| compound | space group | system | method | remark | result | experiment |
|---|---|---|---|---|---|---|
| Ti3C2O | C2/m | - | OFR2 | - | DOS within ~0.4 eV of E_F 0.343 states/eV per atom | - |
| AgInSeTe | R3m | - | DFT (r2SCAN) | - | formation enthalpy -0.35 eV/atom | - |
| MgZrNi2Bi2 | Fdd2 | substitutional niobium on the zirconium site (NbZr), substituted fraction x = 1/4 | DFT (r2SCAN) | - | calculated largest gap near E_F 0.343 eV; calculated HOMO-LUMO gap 0.000 eV | - |
| Al2B6N5P3 | P3m1 | substitutional germanium on the phosphorus site (GeP) (site 1 of 3), 8.33% Ge doping | hybrid DFT (HSE06) | - | calculated HOMO-LUMO gap 0.000 eV | - |
| Sc6Ge2PTe3 | C2/m | - | PET-OMAD-S (machine-learned potential) | - | bulk modulus B_0 75 GPa | - |
| Y3Ru2Ge4(010) slab | C2/m | 6.4 Å thick film | DFT (r2SCAN) | - | DOS within ~0.2 eV of E_F 0.650 states/eV per atom | - |
| RuIr3(111) slab | Pm-3m | 8.8 Å thick film | DFT (r2SCAN) | - | work function 5.43 eV | - |
| LaCoIr | Imma | - | DFT (LDA) | doubtful: it includes the strain energy of another functional's geometry | formation enthalpy -0.39 eV/atom | - |
| Ni2AgAl3(110) slab | P4/mmm | 10.2 Å thick film | DFT (LDA) | doubtful: it includes the strain energy of another functional's geometry | specific surface energy 1.77 J/m^2 | - |
| BaSrAu4Al2Sn2 | Imma | - | DFT (PBEsol) | - | enthalpy of mixing ΔH_mix from the P4/nmm end members BaAu2AlSn and SrAu2AlSn 0.029 meV atom⁻¹ | - |
| Pd3S2 | R32 | - | r2SCAN+SOC | - | DOS within ~0.2 eV of E_F 0.363 states/eV per atom | - |
| ScZr3Co8 | R3m | substitutional lutetium on the scandium site (LuSc), substituted fraction x = 1/4 | hybrid DFT (HSE06) | - | DOS within ~0.4 eV of E_F 0.779 states/eV per atom | - |
| W2SeTe3 | P2/m | sheet, 1 layer | hybrid DFT (HSE06) | - | calculated min. direct gap 1.586 eV; directional harmonic mean hole mass ⟨1/m_h*⟩⁻¹ 0.400 m₀ | - |
| ZrSn3Se8 | P2/m | substitutional indium on the tin site (InSn) (site 1 of 2), substituted fraction x = 1/9 | rVV10 | - | DOS within ~0.4 eV of E_F 0.411 states/eV per atom | - |
| Ba2SrZn2Ga2 | R-3m | neutral barium monovacancy (VBa), 28-atom simulation cell | r2SCAN+rVV10 | - | DOS within ~0.4 eV of E_F 0.793 states/eV per atom | - |
| Pd5Au2Sb | I4/mmm | (100) surface, 10.2 Å film | DFT (PBEsol) | - | work function 4.96 eV | - |
| Cd3HgSe3Te | P3m1 | neutral cadmium self-interstitial (Cd_i), pure-element reservoirs, 32-atom supercell | DFT (PBEsol) | - | ΔE_f 0.68 eV | - |
| WS3 | P6/mmm | - | DFT (PBEsol) | - | DOS within ~0.4 eV of E_F 0.500 states/eV per atom | - |
| TiAu | - | (100) film, about 14 Å thick, with Ag for the outermost Au | DFT (r2SCAN) | - | calculated E_g 0.00 eV | - |
| Hf2ZrTaSi2 | Fmm2 | W substituting for Hf, 1 in 12 | DFT (PBEsol) | - | substitutional energy 1.13 eV | - |
| BaLaZnNbO6 | P1 | S substituting for O (site 3 of 6), 1 in 24 | hybrid DFT (HSE06) | - | lattice constant a 5.811 Å; b-axis lattice constant 5.835 Å; c 5.776 Å; ⟨d_NN⟩ (dopant site, 2-fold coordination) 2.364 Å; lattice volume change on a per-atom basis 3.988 % | - |
| Ca2Pd3(100) slab | P4/mbm | 10.5 Å thick film | MS-PBEl | - | DOS within ~0.2 eV of E_F 0.371 states/eV per atom | - |
| SiO2 | Cmc21 | H substituting for O (site 2 of 5), 1 in 16 | r2SCAN+D3(BJ)-ATM | - | calculated largest gap near E_F 3.866 eV; calculated HOMO-LUMO gap 1.648 eV | undoped SiO2 (phase not stated): band gap = 9.0 eV (300 K) |
| Pb5STe4(11-20) slab | R-3m | 9.0 Å thick film | hybrid DFT (HSE06) | - | calculated min. direct gap 1.615 eV | - |
| Ru2Al3 | I4/mmm | substitutional platinum on the ruthenium site (PtRu), substituted fraction x = 1/10 | hybrid DFT (HSE06) | - | substitutional energy -0.96 eV | - |
| Mn3Si | Pmmn | - | DFT (r2SCAN) | - | DOS within ~0.2 eV of E_F 0.585 states/eV per atom; near-E_F spin polarization -11.40 %; max. atomic spin moment m_s 2.498 μB | Mn3Si (Heusler type, Fm-3m): ordered moment = 2 μB (for Mn, Mn I site, approximate) |
| Cd3ZnS4 | Amm2 | neutral zinc-on-cadmium antisite (ZnCd) (site 1 of 2), pure-element reservoirs, 32-atom supercell | hybrid DFT (HSE06) | - | ΔE_f -0.28 eV | - |
| K2SiAs2 | Ibam | Se substituting for As, 1 in 12 | hybrid DFT (HSE06) | doubtful | calculated largest gap near E_F 0.865 eV | - |
| HfZrW4 | F-43m | - | DFT (PBEsol) | - | Poisson's ratio from the Hill-averaged bulk and shear moduli 0.321; longitudinal acoustic velocity (polycrystalline average) 4.797 km/s; polycrystalline shear wave velocity 2.462 km/s; Debye temperature from elastic wave velocities 313.2 K | - |
| CdZn2S3 | Cm | neutral zinc monovacancy (VZn) (site 4 of 4), 36-atom simulation cell | DD-RSH-CAM | - | calculated largest gap near E_F 2.459 eV; max. atomic spin moment m_s 0.313 μB | - |
| TiAg4(100) slab | I4/m | 12.8 Å thick film | vdW-DF-cx | - | work function 4.20 eV | - |
| CaBi(110) slab | P4/mmm | 7.9 Å thick film | DFT (LDA) | doubtful | DOS within ~0.2 eV of E_F 0.896 states/eV per atom | - |